Q: What does HSE03 give for In<sub>4</sub>AsN<sub>3</sub> [Cm]?
A: The calculated E<sub>g</sub> is 0.00 eV.

Q: What does HSE06@PBE give for MgCdSe<sub>2</sub> [Aem2]?
A: The calculated E<sub>g</sub> is 2.37 eV.

Task: estimate the PBE0@PBE result for rhombohedral potassium metaniobate.
Answer: calculated E<sub>g</sub> 4.68 eV

Experimentally, unstrained SnSe (Pnma) has a band gap of 0.9 eV (indirect).
Task: estimate the HSE06@PBE result for SnSe [Cmcm] (on the lattice of PbSe).
Answer: calculated E<sub>g</sub> 0.72 eV